Calculated properties

According to GGA-PBEsol, Au1 Ca1 Pt2 Y2 [I4mm] (remark: without LO-TO splitting) has a top zone-centre optical mode of 209 cm⁻¹. At the GGA-PBEsol level, As1 B4 P1 Sb2 [Amm2] (remark: without LO-TO splitting) shows a top zone-centre optical mode of 694 cm⁻¹. At the PET-OMat-S (machine-learned potential) level, γ′-Ni3Al [Pm-3m] (-1% uniaxial strain along [001]) (remark: without LO-TO splitting) shows a top zone-centre optical mode of 335 cm⁻¹. At the GGA-PBEsol level, CuPt-type PtAg (remark: without LO-TO splitting) shows a top zone-centre optical mode of 194 cm⁻¹. At the GGA-PBEsol level, La2IrAg [P4/mmm] (remark: without LO-TO splitting) shows a top zone-centre optical mode of 150 cm⁻¹. According to MACE-MPA-0 (machine-learned potential), NiPt5Fe2 [I4/mmm] (-2.4% biaxial strain in the (001) plane) (remark: without LO-TO splitting) has a top zone-centre optical mode of 237 cm⁻¹. At the HSE06 level, Al3 Ir2 Ni1 Ti3 [P-62m] (+1.5% biaxial strain in the (0001) plane) (remark: without LO-TO splitting) shows a top zone-centre optical mode of 366 cm⁻¹. According to EAM (force field), Ag1 Al2 Co4 Cu1 [Cmmm] (+4.5% biaxial strain in the (001) plane) (remark: without LO-TO splitting) has a top zone-centre optical mode of 342 cm⁻¹.